Computed values

K2LiCuF4 (space group P4/mmm); r²SCAN; formation energy: -2.53 eV/atom
ZrO2: monoclinic ZrO2 with 1 Nb added, and 2 O and 1 Zr removed, in charge state +2, structure cc37c3; our DFT code (PBEsol); energy from the start: -0.35 eV
post-anneal Si (20 nm layer with [As] = 1×10²¹ cm⁻³, substrate [B] = 1×10¹⁸ cm⁻³, T = 1250 °C, t = 0.02 s); VASP (r²SCAN) with the Fermi model; drive-in: 10.2 nm; sheet resistance: 266 Ω/sq; slope at the junction: 1.31 nm/decade; active dopant at the surface: 19.3 10¹⁹ cm⁻³
NaTlF4 (space group I41/amd); r²SCAN; volume: 12.9 Å³/atom
Ca4CdO5 (space group C2/m); r²SCAN; formation energy: -2.84 eV/atom
Mg2Al2O5 (space group P-3m1); r²SCAN; calculated least direct gap: 2.92 eV
GaSb with 20% GaAs, doped with 10^19 cm⁻³ Zn, grown at 650 °C with anion share 0.3; VASP (PBEsol with hybrid band edges) (remark: in holes, at the solubility limit); log10 of the doping limit per cm³: 20.06
Σ7(21-30) GB in Ti with co-segregated Cu and Ni; VASP (PBEsol); work of separation: 3.71 J/m²; segregation energy: -0.653 eV per solute
Mg/Ge co-doped cubic GaN (10^16.2 cm⁻³ Mg, 10^18.7 cm⁻³ Ge) annealed at 800 °C after growth at 1400 °C, anion share 1 and a hydrogen pressure of 10^0 bar; VASP (PBEsol with hybrid band edges) (remark: hydrogen from H2 or its compound with the anion, whichever gives it the lower chemical potential); acceptor level: 0.127 eV
Sc4O4SeS (space group Pmmn); HSE06; calculated band gap: 2.65 eV
L12 YPt3(110) surface (space group Pm-3m); GGA-PBE; surface energy: 1.69 J/m2
RaPdP (space group P213); r²SCAN; volume: 25.1 Å³/atom
Pb2SiO5 (space group C2/c), (100) surface; r²SCAN+rVV10; ionization potential: 6.61 eV
Y2BiO4I (space group P4/mmm); r²SCAN; formation energy: -2.56 eV/atom
H|Ge1Si1|H at −0.48% strain with 6×10¹² electrons per cm²; our DFT code (LDA, rigid bands); Stark shift of the gap: 12 meV; gate voltage: 1.38 V; capacitance-equivalent thickness: 1.72 nm
GaSe doped with zinc (10^17.6 cm⁻³) and tin (10^18.7 cm⁻³) at a growth temperature of 350 °C and an anion share of 0.75; our DFT code (r²SCAN); supersaturation: 0.920 eV
BaSrPt4(111) surface (space group F-43m); GGA-PBE; surface energy: 0.89 J/m2
LiOH (space group R3m); r²SCAN; formation energy: -1.59 eV/atom [experiment: LiOH (tetragonal, P4/nmm): formation enthalpy = -484.9 kJ/mol, or -1.675 eV/atom (298 K)]
Dy2GeMoO8 (space group I-4m2); r²SCAN (remark: 4f levels left out); calculated least direct gap: 2.53 eV
Li2BeSiO4 (space group I-4); GGA-PBEsol; magnetic moment: 0.00 μB/atom
Zr3Pb2C2 (space group R-3m); r²SCAN+rVV10; density: 9.21 g/cm³; energy above competing phases: 79 meV/atom; cohesive energy: 6.36 eV/atom; states at Fermi level: 0.31 per eV per atom
ScMo6S8 (space group R-3); r²SCAN; magnetic moment: 0.00 μB/atom
Cu2Al3Ge(01-12) surface (space group R3m); r²SCAN; surface energy: 1.15 J/m2
B-doped GeSi (50% Si, [B] = 10^19.5 cm⁻³) grown at 900 °C; our DFT code (r²SCAN); log10 of the holes per cm³: 19.50; acceptor level: 0.0172 eV; supersaturation: 0.0751 eV
IrPtBe2 (space group Fm-3m); GGA-PBE; calculated band gap: 0.00 eV
Pt/Co3/Pd1/Ag1 at −2% strain; Quantum ESPRESSO (ultrasoft); work function: 4.71 eV; cap's work of separation: 4.12 J/m²
HO–Si–CH2–Si(O)(O)–NH2 dimers at −1% strain; GGA-PBE; strain and crowding energy: 0.75 eV per dimer
CsRb3Zn2O4 (space group Cm); r²SCAN; formation energy: -1.41 eV/atom
La2PO2 (space group P-1); HSE06; calculated least direct gap: 1.45 eV
Na3VO3S (space group R3c); r²SCAN; depth of the self-trapped electron's level: 1.58 eV; electron self-trapping energy: 0.69 eV; depth of the level of an electron self-trapped on V: 1.58 eV
Hf2Ti5Al13 (space group Pmmm), compare: mixture; LDA; volume in LDA: 15.66 Å³ per atom; formation energy in LDA: -0.434 eV per atom
Pt2Zn (space group I4/mmm); GGA-PBE; density: 16.89 g/cm³; energy above competing phases: 18 meV/atom; cohesive energy: 4.44 eV/atom; states at Fermi level: 0.41 per eV per atom